Compound & Symmetry & Functional & Formation energy per atom [eV/atom] \\
\hline
NaMgAuF$_{6}$ & P312, No. 149 & PBEsol & -2.11 \\
barium zinc fluoride (BaZnF$_{4}$) & Cmcm, No. 63 & PET-MAD-S 1.6 (machine-learned potential) & -3.44 \\
RbPbH2 & C2 & LDA & -0.07 \\
Zn$_{5}$S$_{4}$Te & I$\bar{4}$, No. 82 & SevenNet-l3i5 (machine-learned potential) & -0.71 \\